DFT results

## monoclinic CsRh3S5 in C2/m, No. 12
r2SCAN results
electron effective mass m*: 1.50 m_0